Computed values

According to r²SCAN, monoclinic Pd8Al2Sb in #12 has an average volume per atom of 15.3 Å3/atom. According to r²SCAN, Ca6TiO8 in Fm-3m has an average volume per atom of 13.9 Å3/atom.